At the DFT-PBEsol level, a substitutional Te impurity at the Cl site in H₄CoO₂Cl₂ (space group C2/m) (doped with 12.5% tellurium) (remark: doubtful: the cell isn't fully relaxed) shows a calculated gap between the highest occupied and lowest unoccupied levels of 0.000 eV. At the PBE+D3(BJ) level, a two-dimensional (2D) nanosheet of SnGeS₄ (space group I4₁/a) (1L nanosheet) (remark: doubtful) shows a harmonic average of the effective mass of holes over crystal directions of 0.746 m₀.